* W2TaN3 (space group R32, no. 155): r2SCAN heat of formation -0.6 eV/atom
* Al2Ge2O7 (space group C2/m, no. 12): SevenNet-0 (machine-learned potential) modulus of rigidity (Hill average) 56.57 GPa, Hill Young's modulus EH 152.5 GPa, polycrystalline Poisson's ratio ν (Hill average) 0.348, speed of sound (longitudinal, polycrystalline) 7.548 km s⁻¹, polycrystalline transverse sound velocity 3.647 km s⁻¹, θD from the mean sound velocity 548.0 K
* barium zirconate (BaZrO3) (space group Cmmm, no. 65): r2SCAN heat of formation -3.5 eV/atom [experiment: BaZrO3 (Pm-3m): formation enthalpy = -1779.5 kJ/mol (298 K)]
* Al2Sc3N5 (space group I4/mmm, no. 139): r2SCAN (remark: without LO-TO splitting) ω_max(Γ) 820 cm⁻¹
* Al2In3P4Sb (space group R3m, no. 160): optB86b-vdW electronic DOS in a window of about ±0.2 eV centered on the Fermi energy 0.058 states/eV per atom
* diamond (carbon): HSE06 computed band-gap energy 5.4 eV [experiment: band gap = 5.5 eV (diamond, 298 K)]
* Al2Ga3As3P2 (space group Cm, no. 8): r2SCAN (remark: without LO-TO splitting) ω_max(Γ) 432 cm⁻¹
* RhMgLiH6 (space group F-43m, no. 216): PBEsol frequency of the lowest Γ-point optical mode (negative values denote imaginary frequencies) 179.3 cm⁻¹, mean high-frequency relative permittivity 5.144, polarization-averaged long-wavelength refractive index 2.268, birefringence (ne − no) 0.000
* CaLiAl (space group P-62m): TM (remark: doubtful: it includes the strain energy of another functional's geometry) heat of formation 0.0 eV/atom
* Ba2SrSb2 (space group P-3m1): PBEsol heat of formation -1.0 eV/atom
* ZnPb2Se3 (space group Cc, no. 9): PBEsol (remark: without LO-TO splitting) ω_max(Γ) 206 cm⁻¹
* InZnTi4N2 (space group P-6m2, no. 187): SevenNet-0 (machine-learned potential) C44 51.69 GPa, polycrystalline Poisson's ratio ν (Hill average) 0.321, speed of sound (longitudinal, polycrystalline) 5.755 km s⁻¹, polycrystalline transverse sound velocity 2.953 km s⁻¹, θD from the mean sound velocity 410.7 K